## Cs₂NaNbOF₅ (I4mm), uniaxial [110] strain of +0.5%
DFT (LDA) results
electronic density of states near the Fermi level (within about 0.2 eV): 0.542 states/eV per atom

## Co₄Al₃Si (R3), +5.4% [11̄00]/[0001] shear strain
MS-B86bl results
electronic density of states near the Fermi level (within about 0.2 eV): 0.732 states/eV per atom